Q: What does hybrid DFT (HSE06) give for wurtzite GaN with Zn on 12.5% of the cation sites and Ti on 12.5% of the cation sites (stress-free, one quasi-random Ga36Zn6Ti6N48 cell) (remark: the same calculation in r2SCAN+rVV10 missed its lab check)?
A: The optical permittivity perpendicular to c is 5.50 and the optical permittivity along c is 5.73.